Al2InO6Sc (space group P-3m1), at 3 GPa / DFT-LDA / theoretical band-gap energy: 3.00 eV
Se2SnTeZn2 (space group P-3m1) / RPBE / average DOS within approximately ±0.2 eV of the Fermi level: 0.141 states/eV per atom
cubic SrTiO3 (space group Pm-3m), +2.4% biaxial strain in the (110) plane / rigid-ion Morse (force field) / strain-induced change in total energy: 14.55 meV/atom / half-trace of the in-plane stress tensor (compression negative): 7.747 GPa
Fe3Mn (space group C2/m) / DFT-LDA / d_min(Fe–any atom): 2.391 Å
AlN4Sc3 (space group Pmmm) / LDA (VWN) / theoretical band-gap energy: 0.16 eV
21R-CSi, +1% biaxial strain in the (0001) plane / GFN1-xTB (tight binding) / electron effective mass: 0.59 m₀ [experiment: unstrained CSi (alpha, wurtzite, P63mc): electron mass = 0.6 m_e (300 K)]
In2GaSb3 (space group Imm2), +0.8% uniaxial strain along [010] / DFT (PBE) / theoretical band-gap energy: 0.00 eV
2H-Se2W (space group P63/mmc) / PBE0 / theoretical band-gap energy: 2.16 eV [experiment: band gap = 1.2 eV (2H, bulk, indirect)]
MoS4Sn (space group P-6m2) / optB88-vdW / theoretical band-gap energy: 0.00 eV
Ta (space group Im-3m), at 4.5 GPa / DFT (PBEsol) / average DOS within approximately ±0.2 eV of the Fermi level: 1.277 states/eV per atom / Fermi velocity averaged over the Fermi surface: 6.272 10⁵ m/s / temperature of fusion (T_fus): 3262 K [experiment: Ta (cubic, Im-3m) at ambient pressure: melting point = 2996 °C]
CCaFeO4 (space group Cccm) / PBE+U / volume: 15.2 Å³ per atom
GeO6Si2 (space group C222), +2% biaxial strain in the (100) plane / rigid-ion Morse (force field) / strain-induced change in total energy: 7.167 meV/atom / half-trace of the in-plane stress tensor (compression negative): 3.865 GPa
GeSSe, sheet / DFT (PBEsol) (remark: doubtful: the k-mesh, or the interpolation on it, may be too coarse) / lowest zone-center optical phonon frequency (negative if imaginary): 119.5 cm^-1
O9Pb3Ti2Zr (space group Cmmm), at 2.5 GPa / r2SCAN meta-GGA (remark: doubtful) / hole conductivity effective mass (directional harmonic mean): 0.497 m₀
WO3 (space group P1), -0.75% biaxial strain in the (001) plane / DFT (PBE) / strain-induced change in total energy: 0.734 meV/atom / half-trace of the in-plane stress tensor (compression negative): -0.832 GPa
BiO6Sr2Ta (space group I4/m) / DFT (PBE) / electron effective mass: 0.59 m₀